With r²SCAN+rVV10, we obtain for the reaction Sc* + 3 F* + 2 pyridine(g) → Sc vacancy + ScF3(py)2(g) (py = pyridine) at a top Sc atom (originally bonded to 6 F) on ScF₃(100) surface at a six-coordinate site (surface unit cell of 1.62 nm²) (remark: not checked against measurements; includes a rearrangement of the surface; the vacancy's form may be peculiar to r2SCAN+rVV10) an overall energy of reaction per atom etched of 1.85 eV.
Calculations on the reaction Ir(MeCp)(chd)* → Ir(chd)* + (MeCp)* on Ir(211) precovered with 7.7 NH per nm² (1.82 nm² cell, chd: 1,3-cyclohexadiene) with r²SCAN+rVV10//rev-vdW-DF2 (remark: the same calculation in rev-vdW-DF2 missed its lab check on clean surfaces' barriers; the barrier may be far too high, as the path may not begin at the reactant's lowest pose; it binds differently on the clean surface) yield a ΔEa,app (covered − clean), with gas-phase reference states of 2.91 eV.
With PBEsol on r²SCAN geometries, we obtain for Ni migration by the interstitial mechanism in V2AlC in P63/mmc (remark: not checked against measurements) a migration barrier within the (001) plane of 0.72 eV, an upper bound on the migration barrier for three-dimensional diffusion of 6.18 eV and a formation energy of the highest transition state for Ni migration, referenced to bulk Ni of 2.16 eV.
Calculations on an In atom (bonded to 6 O; 3.71 Å from the defect) at interstitial H (charge +1; as a hydroxyl; nearest metals Zn at 2.4 Å, In at 2.8 Å, In at 2.8 Å, In at 2.9 Å and In at 3.2 Å) in indium zinc oxide (amorphous, 2 In per 1 Zn) with r²SCAN (remark: not checked against measurements; a learned potential made the glass; without the cell's charged background, about 0.2 eV higher per unit of positive charge; with the core hole its sign may differ) yield an initial-state In 1s core-level binding energy shift relative to the In average in the defect-free film of 0.35 eV and an In 1s binding energy shift without final-state effects, relative to the same atom in the absence of the defect of 0.01 eV.
Calculations on an O atom (in CH3O3S; bonded to S, and to Zr of the surface; one of 3 alike) of the adsorbed product of the step OH* + MeSO3H → O3SMe* + H2O on hydroxylated monoclinic ZrO₂ (1̄11) facet with 4.5 μ-OH groups per nm² (adsorbate coverage of 0.75 per nm²) with r²SCAN ΔSCF on r²SCAN+rVV10 geometries (remark: not checked against measurements; the product may have lower forms) yield an initial-state part of the O 1s shift (relative to O bonded to S in gaseous MeSO3H) of 0.36 eV.
With G0W0@ωB97X-D3(BJ)//ωB97X-D3(BJ), we obtain for gaseous RhBr3 (name: rhodium tribromide) (remark: not checked against measurements; a ground state's spin is unsure) an electron binding energy of occupied level 1, numbered downward from the highest with degenerate levels taken together of 9.7 eV, an electron binding energy of occupied level 2, numbered downward from the highest with degenerate levels taken together of 9.9 eV, an electron binding energy of occupied level 3, numbered downward from the highest with degenerate levels taken together of 10.4 eV, an electron binding energy of occupied level 4, numbered downward from the highest with degenerate levels taken together of 11.0 eV, an electron binding energy of occupied level 5, numbered downward from the highest with degenerate levels taken together of 12.5 eV and an electron binding energy of occupied level 6, numbered downward from the highest with degenerate levels taken together of 12.9 eV.
Calculations on a bilayer of H-WSTe (Te-W-S from the bottom) on H-WSTe (S-W-Te from the bottom) in AbA BaB stacking (sites lettered from the bottom, anions in capitals) with optB86b-vdW (remark: not checked against measurements) yield an interlayer shear mode of rigid layers of 18.6 cm⁻¹ and a rigid-layer breathing mode frequency of 26.0 cm⁻¹.
With rev-vdW-DF2//r²SCAN+rVV10, we obtain for the reaction Pd* + 2 Cl* + 2 PMe3(g) → Pd vacancy + PdCl2(PMe3)2(g) at a top Pd atom (originally bonded to 4 Cl) on α-PdCl2(110) (1.55 nm² cell) (remark: not checked against measurements) an overall energy of reaction per atom etched of -0.20 eV.
Calculations on vacancy-mediated Cd diffusion in hafnium carbide in Fm3̄m, #225 (substitutional on the C site, paired with V_C) with r²SCAN yield a magnetic moment of Cd in the lowest-energy state of 0 Bohr magnetons, a relaxation volume Ω_rel of the lowest-energy state of 17.8 Å³, a closest Cd-Hf contact in the lowest-energy structure of 2.59 Å and a closest Cd-C contact in the lowest-energy structure of 3.27 Å.
With r²SCAN+rVV10//rev-vdW-DF2, we obtain for the reaction MoO2(acac)2* → MoO2(CH3C(O)CC(CH3)O)(acac)* + H* on Mo(110) precovered with 24.0 B per nm² (1.75 nm² cell, acac: acetylacetonate) (remark: the same calculation in rev-vdW-DF2 missed its lab check on clean surfaces' barriers; a ligand has nearly left the adsorbed molecule; the barrier may be too high, as the path starts above the reactants' lowest state; the search may have missed a lower arrangement of the layer) a barrier height from the adsorbed reactant to the transition state of 1.98 eV.
With LAK on r²SCAN geometries, we obtain for an In atom (bonded to 5 O; to 6 O without the defect; 2.54 Å from the defect) at an O vacancy (charge +2; the missing O was bonded to 1 In and 3 Zn; nearest metals Zn at 1.9 Å, Zn at 2.1 Å, In at 2.5 Å, Zn at 2.6 Å and Zn at 3.1 Å) in amorphous In-Ga-Zn-O (In:Ga:Zn = 2:1:3) (remark: such values missed their lab check, which had only other elements; a learned potential made the glass) a C_Q(¹¹⁵In) of -88 MHz.
With HSE06-D3(BJ)//r²SCAN+rVV10 with a ωB97M-V cluster correction, we obtain for the reaction O-InMe2* + OH → O-InMe(OH)* + Me (ligand's substitution by a radical; following O-H* + InMe3 → O-InMe2* + CH4; the grafted In is bonded to one O and one OH of the surface) on α-cristobalite SiO₂(101) with a single-silanol density of 4.9 nm⁻² (1.63 nm² surface cell) (remark: not checked against measurements; no saddle was found; the barrier from the intact adsorbed state is unknown) an overall barrier Eb (biggest climb from any state to a downstream state, up to and including desorption) of 0.27 eV.
Calculations on a bilayer of GaSe-type GaInSe2 (Se-In-Ga-Se from the bottom) on SnSe2 sliding from AbC AbbA to AbC BccB stacking (atomic planes listed from the bottom, A/B/C for anions, layers strained to share one in-plane unit cell) with r²SCAN+rVV10 (remark: not checked against measurements) yield an a-axis lattice constant of 3.844 Å, a biaxial strain in the SnSe₂ layer of 0.74 %, a biaxial strain of the GaSe-type GaInSe2 (Se-In-Ga-Se from the bottom) layer of -0.74 %, a magnitude of the electrostatic potential step across a lone GaSe-type GaInSe2 layer on this lattice of 0.282 V, a change in the electrostatic potential step (top vacuum minus bottom vacuum) of -1.9 mV and a switchable 2D polarisation (half the magnitude of the change in vertical dipole per unit area) of 0.008 pC/m.
With HSE, we obtain for Ca on Al's site next to Ti on Al's site in wurtzite AlN in P63mc (charge -1, spin 1/2, about Cs symmetry) a combined contribution of all aluminum atoms to the net spin magnetisation of 0.05 electrons, a combined contribution of all calcium atoms to the net spin magnetisation of 0.00 electrons, a combined contribution of all nitrogen atoms to the net spin magnetisation of 0.07 electrons and a combined contribution of all titanium atoms to the net spin magnetisation of 0.87 electrons.
With r²SCAN, we obtain for an interstitial Ir atom in organosilicate glass (SiCOH) with CH3:Si = 1:1 (ensemble mean over amorphous models, lowest-energy site in each) (remark: not checked against measurements; the glass is a bond-switching model) a donor level (+/0) above Ev of 2.38 eV and an acceptor level (0/−) above Ev of 3.68 eV.
With PBEsol ΔSCF on r²SCAN+rVV10 geometries, we obtain for a Hf atom (in C12H33HfN4; bonded to 4 N, and to 2 O of the surface) of reacted Hf(NEtMe)4 (turned into C12H33HfN4 (with H from the slab, on O)) on amorphous HfO₂ with 6.7 OH groups/nm² (adsorbate coverage of 0.42 per nm²) (remark: its lab check passed, but had no case like this; one small patch, and a learned potential made the glass; other products may be lower; less sure for a transition metal in a compound) a Hf 4f7/2 binding energy shift relative to the substrate peak of -0.82 eV.
With PBEsol on rescaled r²SCAN geometries, we obtain for a freestanding 1.24 nm (010) film of titanium disilicide in Fddd, #70 (18-atomic-layer slab, a shortest and c longest, Si termination on both sides, each cut 0.72 Å above the next Ti plane, ordered H overlayer adsorbed on the top side at a coverage of 4.9 atoms nm⁻², T = 300 K, I ∥ [101̄]) (remark: not checked against measurements) a ballistic conductance divided by width (Gb/W) of 6.24 G₀/nm, a specific ballistic conductance Gb/A of 0.393 ×10¹⁵ S/m², a ballistic conductance per unit area relative to bulk of 0.671, a ratio of electrical conductivity to that of the bulk for a common constant relaxation time of 0.400 and a fraction of the adsorbate-free film's ballistic conductance along the same lattice direction of 0.852.
Calculations on the reaction Ni(EtCp)2* + H* → Ni(EtCp)* + EtCpH* on Ni/Si-terminated NiSi(010) (axes b < a < c) (EtCpH: 1-ethylcyclopentadiene) with r²SCAN+rVV10//rev-vdW-DF2 (remark: the same calculation in rev-vdW-DF2 missed its lab check; the path may rise further; only an estimate, as no saddle converged) yield an activation barrier with respect to the separately adsorbed reactants of 1.39 eV.
Calculations on an In atom (neighbours O at 2.09, 2.13, 2.16, 2.23, 2.26 and 2.51 Å; nearest metal Ga at 3.12 Å; 3.73 Å from the defect) at an O vacancy holding one H (charge 0; as H on metal; the missing O was bonded to 1 In, 1 Ga and 1 Zn; nearest metals Ga at 1.7 Å, Zn at 2.2 Å, In at 2.6 Å, Zn at 3.1 Å and Zn at 3.5 Å) in amorphous InGaZnO4 of low density (5.53 g/cm³) with HSE06 on r²SCAN geometries (remark: not checked against measurements; a learned potential made the glass; this method's Ga and In couplings were 30 to 70% too small in two measured radicals; the isotropic part lacks core polarization; this form is never the stable one in HSE06) yield a Fermi contact term for ¹¹⁵In of 51.3 MHz, a ¹¹⁵In hyperfine coupling tensor principal component (smallest in magnitude) of 50.5 MHz, an A_mid(¹¹⁵In) (hyperfine principal value of intermediate magnitude) of 50.7 MHz and a largest-magnitude eigenvalue of the In-115 hyperfine matrix of 52.8 MHz.
Calculations on an interstitial Ti solute atom in hydrogenated amorphous silicon carbonitride SiCN:H (39% H) (charge q = 0, average of all cells) with r²SCAN (remark: not checked against measurements; the glass is a bond-switching model; a lower path may be missing) yield a barrier to diffuse 10 Å from its lowest-energy site of 3.72 eV.
With r²SCAN, we obtain for an In atom (with a share of the trapped electrons; neighbours O at 2.15, 2.25 and 2.48 Å; nearest metal Zn at 2.71 Å; 2.31 Å from the defect) at an O vacancy holding one H (charge -1; as H on metal; the missing O was bonded to 2 In and 2 Zn; nearest metals Zn at 1.8 Å, Zn at 2.0 Å, In at 2.3 Å, In at 2.7 Å and Zn at 3.4 Å) in indium zinc oxide (amorphous, 1 In per 5 Zn) (remark: such values missed their lab check, which had only other elements; a learned potential made the glass; it may ionize in a larger cell; metals trap two of the electrons, and in HSE06 such forms are almost never as stable as charge +1) a C_Q(¹¹⁵In) of 268 MHz and a ηQ of 0.50.
Calculations on an Mo atom inserted into amorphous TiN (inserted into the largest voids, then relaxed, average over sites) with PBEsol on r²SCAN geometries (remark: the same calculation in r2SCAN missed its lab check; a learned potential made the glass; the glass settled further at some sites; an estimate, as the glass settled further at some sites; single hops understate the barrier to diffusion) yield a saddle-point energy of the lowest-barrier hop relative to bulk Mo of 2.69 eV.
With LAK on r²SCAN geometries, we obtain for an O atom (bonded to 2 In and 1 Ga; 2.99 Å from the defect) at an O vacancy holding one H (charge +1; as H on metal; the missing O was bonded to 1 In and 2 Ga; nearest metals Ga at 1.6 Å, Ga at 2.8 Å, In at 2.8 Å, In at 2.9 Å and Zn at 3.2 Å) in amorphous In-Ga-Zn oxide (In:Ga:Zn = 1:2:1) (remark: such values missed their lab check; a learned potential made the glass) an electric quadrupole coupling constant C_Q of the O-17 nucleus of 3.26 MHz.
With HSE06 on r²SCAN+rVV10 geometries, we obtain for ZrO₂:(Al,V) in the polar Pca2₁ phase, on 3.12% and 3.12% of cation sites respectively (zero pressure, single Zr₃₀AlVO₆₄ SQS realization, uniform (no nucleation or domain walls) switching through the tetragonal phase) (remark: not checked against measurements) a ferroelectric switching barrier of 18.1 meV per formula unit.